Calculated properties

HSE06+D3(BJ) gives NbOCl2Br (C2/m, No. 12) (remark: without LO-TO splitting) a highest zone-center phonon of 422 cm-1.
r2SCAN+D3(BJ) predicts that SnPtS2Se2 (P-3m1) (-2% biaxial strain in the (0001) plane) (remark: without LO-TO splitting) has a highest zone-center phonon of 360 cm-1.
DFT-PBEsol gives CoNiZnGa (I-4m2) (remark: without LO-TO splitting) a highest zone-center phonon of 250 cm-1.
EAM (force field) predicts that AlCo3W2 (Cmmm, No. 65) (-3.6% biaxial strain in (001), no Poisson relaxation) (remark: without LO-TO splitting) has a highest zone-center phonon of 354 cm-1.
DFT-PBEsol gives RbKSe5 (Cm) (remark: without LO-TO splitting) a highest zone-center phonon of 242 cm-1.
DFT-PBEsol predicts that Cs2KCuF6 (Fm-3m) (remark: without LO-TO splitting) has a highest zone-center phonon of 472 cm-1.
DFT (LDA) gives ZnSnSe2 (Pmmn, No. 59) (remark: without LO-TO splitting) a highest zone-center phonon of 241 cm-1.
PET-OMat-S (machine-learned potential) gives B20 RuGe (P2_13, No. 198) (uniaxially strained by -3% along [001]) (remark: without LO-TO splitting) a highest zone-center phonon of 292 cm-1.